1. TiZr2S5Se (Cm), -0.75% biaxial strain in the (001) plane: LDA (VWN) computed band gap 0.27 eV
2. Sn₂V₂S₃Se₅ (P3m1), ferromagnetic: HSEsol computed band gap 0.00 eV
3. LuBiO₄ (lutetium bismuth oxide) (P2₁/c), uniaxial strain ∥ [001]: +0.5%: DFT (r2SCAN) computed band gap 1.15 eV
4. C14H14N4O4 (P-1), at 4 GPa: RS-DDH computed band gap 4.02 eV